Simulation summary

We ran r2SCAN on a F atom occupying a C lattice site in 4H-SiC in P6<sub>3</sub>mc, No. 186 (4H polytype, charge +1, Cs symmetry, atom: the defect's F, with 2 Si as neighbours) and found that its Si–F–Si bond angle is 150 degrees.

We ran r2SCAN on a P atom occupying an O lattice site in monoclinic HfO<sub>2</sub> in P2<sub>1</sub>/c, No. 14 (at the O site with 3 Hf neighbors (average distance 2.08 Å), spin moment 0 μB in the +1 charge state and 1 μB in the 0 charge state) (remark: it has rearranged away from the named sites; a lower electronic state was found; one charge is never the lowest (negative U); the carrier changes its orbital on the way; the host also self-traps holes; such barriers missed their lab check, and real ones can be far lower) and found that its classical barrier for hole capture at charge state 0 (configuration-coordinate diagram) is 0.36 eV and its Marcus activation energy for hole capture by the defect in charge state 0 is 0.12 eV.

When the 8-formula-unit anatase TiO<sub>2</sub> cell containing 1 substitutional Er_Ti and 1 interstitial H_i (stress-free Cm structure, most stable atomic arrangement found) is calculated with HSE06 on r2SCAN+rVV10 geometries (remark: not checked against measurements; 4f levels left out), the calculated band gap is 3.75 eV.

We ran transition-state theory on r2SCAN+rVV10 on the reaction Ru(EtCp)(dmpd) → C14H19Ru* + H* (by C-H scission; Ru(EtCp)(dmpd) = (2,4-dimethylpentadienyl)(ethylcyclopentadienyl)ruthenium) at a full inhibitor layer of aniline (bound by aniline → C6H6N* + ½ H2; 1.9 per nm²) on bare Ru(0001) slab (1.57 nm² slab cell, gas phase at 10 Pa) (remark: not checked against measurements; with estimated vibrations) and found that its Arrhenius activation energy of the reaction from the adsorbed state at 250 °C is 0.16 eV, its log10 of the pre-exponential factor for the reaction from the adsorbed state in s⁻¹ at 250 °C is 14.0, its common logarithm of the forward reaction rate coefficient (per second, from the adsorbed state) at 250 °C is 12.5, its log10 of the backward rate constant (s⁻¹) at 250 °C is 6.3 and its log10 of the reaction probability at 250 °C is 0.0.